Calculated properties

CsKSbH (No. 156) / B1WC / V/N: 37 Å³/atom